Calculated properties

Ru(0001) with a terrace F coverage of 1.0 nm⁻², etch step *RuOF + *F → RuOF2(g) (the Ru is an adatom, and takes F from the terrace), 1.01 nm² cell
functional: r²SCAN+rVV10
Ru-F distance at the transition state (a bond that the reaction forms): 2.64 Å
Ru-F distance at the transition state (a bond that the reaction breaks, shorter of two): 3.25 Å
Ru-F distance at the transition state (a bond that the reaction breaks, longer of two): 5.46 Å
lower bound on the transition state's imaginary frequency: 139 cm-1